According to transition-state theory on r²SCAN+rVV10, the reaction Hf(MeCp)2Me(OMe) → Hf(MeCp)2(OMe)* + Me* (Hf(MeCp)2Me(OMe) = methoxo(methyl)bis(methylcyclopentadienyl)hafnium) at a full inhibitor layer of 3-hexyne (bound by hexyne → C6H9* + ½ H2; 3.2 per nm²) on clean (0001) surface of ruthenium (lateral cell area 1.57 nm², under 10 Pa of gas) (remark: not checked against measurements; an unconfirmed saddle; with estimated vibrations) has a base-10 logarithm of the Arrhenius A factor for reaction from the adsorbed precursor state in s⁻¹ at 250 °C of 10.4 and a log10 k_fwd (k_fwd in s⁻¹, adsorbed reactant) at 250 °C of -11.8.
According to transition-state theory on r²SCAN+rVV10, the reaction Hf(NMe2)4 → Hf(NMe2)3* + NMe2* (Hf(NMe2)4 = tetrakis(dimethylamido)hafnium) at a full inhibitor layer of methoxytrimethylsilane (bound by SiMe3(OMe) → SiC4H11O* + ½ H2; 2.7 per nm²) on clean (110) surface of tungsten (lateral cell area 1.48 nm², under 10 Pa of gas) (remark: not checked against measurements; the inhibitors move aside, over an unknown barrier; with estimated vibrations) has a base-10 logarithm of the Arrhenius A factor for reaction from the adsorbed precursor state in s⁻¹ at 250 °C of 8.2 and a log10 k_fwd (k_fwd in s⁻¹, adsorbed reactant) at 250 °C of -11.1.